1. β-Sr$_2$SiO$_4$ in P2$_1$/c, No. 14: r2SCAN volume 14.0 Å³ per atom
2. Ba$_2$GdCu$_3$O$_6$ in P4/mmm, No. 123: r2SCAN+U shear modulus 46 GPa, Young's modulus 122 GPa